HfW2B4 (Immm), wavelength: 450, thickness: 10
functional: DFT (PBEsol)
optical reflectivity at a wavelength of 450 nm: 52 %
−ε′/ε″ (450 nm): 0.14
CIE L*: 80
a*: -3
color coordinate b*: 4
C* value in CIELAB colour space: 5